[rev-vdW-DF2] CdPbO2 in P4mm: V/N = 17.8 Å3/atom